Simulation summary

Crystal & Case & Method & Remark & Defect-induced initial-state Si 2p binding-energy shift averaged over 2 atoms 1.6 Å from the defect center [eV] & Initial-state O 1s core-level shift (CLS) in binding energy due to the defect for a single atom at 2.5 Å from its centre (lower in value of 2 inequivalent sites there) [eV] & Defect-induced ΔE$_{B}$(O 1s) (initial state, one atom 2.5 Å from the defect center, higher of 2 distinct values there) [eV] & Defect-induced initial-state Si 2p CLS of a single atom at 2.7 Å from the centre of the defect [eV] & Defect-induced initial-state Si 2p CLS of a single atom at 2.8 Å from the centre of the defect [eV] & Defect-induced initial-state Si 2p CLS of a single atom at 3.2 Å from the centre of the defect [eV] \\
\hline
SiO2 on Si(110) & interstitial H (charge +1; 1.3 Å into the Si from the interface; nearest its centre are H at 0.0 Å, Si at 1.6 Å and Si at 1.6 Å) in a stack & PBEsol on HSE06 geometries & atoms' shifts narrowly missed their lab check; one small model of the interface & 1.15 & 0.78 & 0.87 & 0.46 & 0.49 & 0.44 \\